1. Hg2InAlCl4 in Cm: HSE06 theoretical E_g (direct) 1.398 eV, hole effective mass m_h* harmonically averaged over directions 0.164 m_0
2. K₄Cd₄As₂BiSb in I4mm, under biaxial strain of -2.4% in the (110) plane: PBEsol energy difference ΔE with respect to the unstrained lattice 6.399 meV/atom, mean biaxial stress (tension positive) -1.539 GPa